DFT results

With DFT-LDA, we obtain for Sn3CdS4 (Pm-3m) a V/N of 22.1 Å³/atom.
With r2SCAN meta-GGA, we obtain for CaNi₂Sb₂ (calcium nickel antimonide) (C2/m) a V/N of 20.2 Å³/atom.
With GGA-PBEsol, we obtain for VCaRbI₂Cl₄ (C2) (AFM, alternating (001) planes) a V/N of 33.2 Å³/atom.
With rev-vdW-DF2, we obtain for PtTa2Te6 (C2/m) (at 0.5 GPa) a V/N of 26.7 Å³/atom.
With HSE06 hybrid DFT, we obtain for AgAlSiTe2Se2 (P1) a V/N of 28.6 Å³/atom.
Calculations on In2SeS (P-6m2) (+2% biaxial strain in the (0001) plane) with r2SCAN+D4 yield a V/N of 29.0 Å³/atom.
With PET-MAD-S 1.6 (machine-learned potential), we obtain for YAl12 (Fm-3m) a V/N of 24.9 Å³/atom.
Calculations on the Ni-Cu-In compound Ni₂CuIn₅ (Imm2) (under 16 GPa) with r2SCAN+rVV10 yield a V/N of 16.5 Å³/atom.